[RPBE//rev-vdW-DF2] (CH3)2NNH2* → CH3N(CH2)NH2* + H* on Mo(110) already carrying 10.7 × 10¹⁴ CO/cm², cell cross-section 1.12 nm^2 (remark: the barrier may be too high, as the path starts above the reactants' lowest state; further bonds break past the saddle): energy of the transition state less that on the clean surface, both relative to the gas = 2.26 eV
[G0W0@ωB97X-D3(BJ)//ωB97X-D3(BJ)] gaseous [ZnF2]2, name: zinc difluoride dimer (remark: not checked against measurements): binding energy of occupied level 2 (counted from the highest, with levels of like energy grouped) = 13.8 eV, binding energy of occupied level 3 (counted from the highest, with levels of like energy grouped) = 14.3 eV, binding energy of occupied level 4 (counted from the highest, with levels of like energy grouped) = 14.6 eV, binding energy of occupied level 5 (counted from the highest, with levels of like energy grouped) = 14.9 eV, binding energy of occupied level 6 (counted from the highest, with levels of like energy grouped) = 15.5 eV, binding energy of occupied level 7 (counted from the highest, with levels of like energy grouped) = 15.8 eV
[TASK on r²SCAN geometries] 4H-SiC (P63mc) with Cd on 6.25% of the Si sites (3.0×10²¹ cm⁻³), periodic array of neutral dopants, site beside 4 C (hexagonal), at the undoped r2SCAN lattice, site symmetry 3m, no spin-orbit coupling (remark: not checked against measurements; another form is close in energy, and other methods may prefer it; the conduction band edge is ill-defined): shift on doping of the fourth-lowest level into which the conduction band edge splits (minority spin) = 0.872 eV, spectral weight of the fourth-lowest level into which the conduction band edge splits (minority spin) = 8 %
[BEEF-vdW on rev-vdW-DF2 geometries] clean titanium (0001) surface, ordered monolayer of the thiol C6H6S (R-SH → RS* + ½ H2, R = phenyl) (remark: not checked against measurements; r2SCAN+rVV10's magnetism here may be an artefact; a small difference, which magnifies errors; at one density or more, a ring has leant over, and binds through its carbons; at one density or more, a packing with broken molecules is lower, so the layer may not last; at one density or more, without spin, though the layer may be magnetic): reaction energy per added molecule (on going from 3.37 to 3.85 per nm², negative if favourable) = -6.7 eV
[r²SCAN+rVV10] wurtzite Al0.86Sc0.14N(0001) film sandwiched between N-terminated NbN(111) electrodes under short-circuit conditions, 8 cation planes thick, ordered alloy with zigzag chains of the rarer cation, rock-salt NbN strained to fit the film, single domain, at the interface that the polarization points toward (remark: not checked against measurements; an electrode reconstructed; an interface reacted): areal density of contacts from the film's Al to the electrode's Nb = 11.5 per nm², shortest length of contacts from the film's Al to the electrode's Nb = 3.06 Å, mean length of contacts from the film's Al to the electrode's Nb = 3.25 Å, areal density of contacts from the film's Sc to the electrode's Nb = 4.9 per nm², shortest length of contacts from the film's Sc to the electrode's Nb = 3.26 Å, mean length of contacts from the film's Sc to the electrode's Nb = 3.40 Å
[ωB97M-V//ωB97X-D3(BJ)] gaseous NiCpF: ground-state spin multiplicity = 3
[r²SCAN on r²SCAN+rVV10 geometries] La2Si2O7 with an amorphous structure, reaction Si-O + HF → Si-F + H-O of one molecule with one Si-O bond, for one representative 1.66 Å Si–O bond, attacked Si coordinated by 4 O, leaving O by 2 Si, Si–O–Si angle 118° (remark: the same calculation in r2SCAN+rVV10 missed its lab check on reaction energies; a learned potential made the glass; other bonds change too; the search is unsure in glasses with a metal; the attacked bond doesn't fully break): reaction energy (from the free gas and the empty glass, negative if favourable) = 0.69 eV
[HSE06 ΔSCF on r²SCAN+rVV10 geometries] rutile SnO2(110) hydroxylated to 4.7 terminal OH and 4.7 bridging OH per nm², O atom (in HO2; bonded to O, and to Sn of the surface; accepting an H bond from O) of the adsorbed product of the step OH* + H2O2 → OOH* + H2O, coverage 0.78 × 10¹⁴ cm⁻² (remark: its lab check passed, but had no case like this; the product may have lower forms): core-level O 1s binding energy (from the vacuum level of the adsorbate-free surface, calibrated to one measured line) = 537.37 eV, core-level O 1s binding-energy shift (relative to the substrate's own line) = 1.34 eV
[DD-r²SCAN] IGZO (space group P2/m), complex of a gallium-site vacancy and a zinc antisite on the gallium site, no cation disorder, net spin moment per supercell 1 μB in charge state -1 and 0 μB in charge state -2 (remark: one charge is never the lowest (negative U); the spin is unsure; the pair isn't bound at some charges; one vibration describes it poorly; such values missed their lab check): Huang Rhys factor (charge -1, from the geometry of charge -2) = 78, effective phonon energy (charge -1, along the -1/-2 configuration coordinate) = 19 meV, Huang Rhys factor (charge -2, from the geometry of charge -1) = 80, effective phonon energy (charge -2, along the -1/-2 configuration coordinate) = 18 meV, emission width at 0 K (hole capture at charge -2) = 0.44 eV
[HSE] C-site O complexed with H in the vicinity of the interface between SiO2 and basal-plane 4H-SiC, in the 4H-SiC, 4.2 Å away from interface 1 with SiO2, Si face (0001) (remark: one site in one model; one charge is only metastable; this method missed its lab check): transition level above valence band of 4H-SiC (+2/+1) = -1.04 eV
[G0W0@ωB97X-D3(BJ)//ωB97X-D3(BJ)] gaseous Ni(EtCp)H, name: (ethylcyclopentadienyl)hydridonickel (remark: not checked against measurements): binding energy of occupied level 25 (counted from the highest, with levels of like energy grouped) = 14.0 eV, binding energy of occupied level 26 (counted from the highest, with levels of like energy grouped) = 14.6 eV, binding energy of occupied level 27 (counted from the highest, with levels of like energy grouped) = 14.7 eV, binding energy of occupied level 28 (counted from the highest, with levels of like energy grouped) = 15.5 eV, binding energy of occupied level 29 (counted from the highest, with levels of like energy grouped) = 17.0 eV, binding energy of occupied level 30 (counted from the highest, with levels of like energy grouped) = 17.9 eV
[GGA-PBEsol] Si(110) slab with H atoms on the remaining surface sites, band of the Si-Si stretch of SiH2 bonded to two Si (mixed with the Si-Si stretch of SiH3 bonded to Si; one mode per cell) at the reacting site before the step Si2H5* → SiH* + SiH4(g) (at two bonded surface atoms (Si-Si2H5 and Si-H)), supercell cross-section 1.3 nm² (remark: less sure, as it couples to atoms that were held): harmonic wavenumber = 449 cm-1
[transition-state theory with Eckart tunneling on ωB97M-V//ωB97X-D3(BJ)] the gas-phase ligand exchange SiH2(CH3)2 + BH3 → SiH3CH3 + BH2CH3 (remark: not checked against measurements): log10 of the rate constant in cm³ molecule⁻¹ s⁻¹ (100 °C, high-pressure limit) = -20.9, log10 of the rate constant in cm³ molecule⁻¹ s⁻¹ (200 °C, high-pressure limit) = -19.3, log10 of the rate constant in cm³ molecule⁻¹ s⁻¹ (300 °C, high-pressure limit) = -18.3, log10 of the rate constant in cm³ molecule⁻¹ s⁻¹ (400 °C, high-pressure limit) = -17.5
[PBEsol on r²SCAN geometries] Ta4N3 (space group I4/mmm), interstitial In, vacancy-ordered rock-salt structure (remark: not checked against measurements): solution energy (against bulk In) = 8.51 eV
[PBEsol + Kubo-Greenwood] Ta (space group Im-3m), randomly placed In atoms on Ta sites, 3.0 per 100 lattice sites, atoms at rest, averaged over directions: residual resistivity = 19.1 μΩ cm, residual resistivity per defect concentration = 6.4 μΩ cm per % of sites
[B3LYP-D4/C-PCM with no outer waters] aqueous [Pb(H3SiO4)(OH)(H2O)2], seesaw, singlet, ligand bound by 1 O, protonated at O ×3; ligand, in any protonation state: silicate: bond length from Pb to the ligand's O = 2.298 Å, bond length from Pb to hydroxide = 2.289 Å, shortest bond length from Pb to water = 2.671 Å, longest bond length from Pb to water = 2.677 Å
[LAK on r²SCAN geometries] amorphous Ga-Zn oxide (Ga:Zn = 1:2), Zn atom (bonded to 4 O; 2.65 Å from the defect) at an O vacancy holding two H (charge +2; as one H on metal and a hydroxyl; the missing O was bonded to 4 Zn; nearest metals Zn at 1.8 Å, Zn at 1.9 Å, Zn at 2.1 Å, Zn at 2.4 Å and Zn at 3.4 Å) (remark: such values missed their lab check; a learned potential made the glass): quadrupole coupling C_Q of ⁶⁷Zn = -22.9 MHz
[HSE06 ΔSCF] amorphous SiO2 with an amorphous Hf0.5Zr0.5O2 overlayer, Zr atom (bonded to 5 O at 1.97 to 2.81 Å; 3.9 Å from the defect's centre; 2.3 Å into the amorphous Hf0.5Zr0.5O2 from the interface) at an O vacancy (charge -2; 5.6 Å into the amorphous Hf0.5Zr0.5O2 from the interface) in a stack (remark: atoms' shifts narrowly missed their lab check; one small model of the interface; includes a wider rearrangement of the stack): core-level Zr 3d binding-energy shift (relative to the same atom without the defect) = -2.19 eV
[RPBE on r²SCAN+rVV10 geometries] slab of Pca2_1 Hf0.5Zr0.5O2(001) in contact on both sides with the Si face of short-circuited CoSi2(001) electrodes, 8 cation planes thick, ordered alloy, fluorite-type CoSi2 strained to fit the film, abrupt single-domain model, polarization counted from cubic fluorite, with 1/2 O added for each outermost cation at its top interface, polarized toward the top interface (remark: the same calculation in HSE06 missed its lab check; the electrode is strained by up to 5.1%): electron barrier (interface that the polarization points away from) = 1.30 eV, electron barrier (interface that the polarization points toward) = 0.93 eV, hole barrier (interface that the polarization points away from) = 2.84 eV, hole barrier (interface that the polarization points toward) = 3.20 eV
[r²SCAN+rVV10] hydroxylated h-La2O3(0001) slab carrying 10.0 OH groups per nm², band of the antisymmetric La-O stretch of O bonded to three La and Si (mixed with the skeletal bend at Si bonded to three C and O; skeletal bend at La bonded to six O; one mode per cell) at the reacting site after the step O-H* + SiMe3(NMe2) → O-SiMe3* + HNMe2, supercell cross-section 1.2 nm² (remark: one of several forms of this termination; the product may have lower forms; less sure, as it couples to atoms that were held): share of the named motion in the band = 45 %
[r²SCAN with HSE06 band edges] normal spinel magnesium aluminate, interstitial gold (remark: a lower state may be missing; spin-orbit coupling matters here, and is left out; less sure for a partly filled d or f shell; a charge may not be stable; an unsure finite-size correction; the carriers may be the host's own; the host's gap may be too narrow): transition level above valence band (+5/+4) = 0.15 eV, transition level below conduction band (+5/+4) = 7.03 eV
[r²SCAN] amorphous oxide with a metal composition of In:Ga:Zn = 1:2:1, O atom (bonded to 2 In and 1 Ga; 3.21 Å from the defect) at an O vacancy (charge 0; the missing O was bonded to 2 In and 1 Ga; nearest metals Zn at 1.5 Å, Ga at 1.8 Å, In at 2.2 Å, In at 2.4 Å and In at 3.7 Å) (remark: not checked against measurements; a learned potential made the glass; with the core hole its sign may differ): initial-state O 1s binding-energy shift (relative to its element's mean in the defect-free film) = 0.20 eV, initial-state O 1s binding-energy shift (relative to the same atom without the defect) = 0.34 eV
[r²SCAN] amorphous oxide with a metal composition of In:Ga:Zn = 1:4:1, O atom (bonded to 3 Ga; 3.74 Å from the defect) at interstitial H (charge +1; as a hydroxyl; nearest metals Ga at 2.4 Å, Ga at 2.4 Å, Ga at 2.8 Å, Zn at 3.0 Å and Ga at 3.1 Å) (remark: such values missed their lab check; a learned potential made the glass): quadrupole coupling C_Q of ¹⁷O = 5.25 MHz, field-gradient asymmetry η = 0.34
[rev-vdW-DF2//r²SCAN+rVV10] amorphous ZrF4, reaction Zr* + 4 F* + 4 SiH4(g) → Zr vacancy + ZrH4(g) + 4 SiH3F(g) at a top Zr atom (originally bonded to 6 F), 1.39 nm² cell (remark: r2SCAN+rVV10 missed its lab check on which materials etch; one site of one small amorphous model): overall reaction energy per atom removed = 7.55 eV